First-principles data

With r2SCAN, we obtain for C at the Σ7(111) twist GB in fcc Cu (1 solute atom per 1.16 nm²) (remark: this method missed its lab check) a segregation energy from interstitial solution in bulk copper to the energetically most favourable site (negative if bound) of -0.58 eV.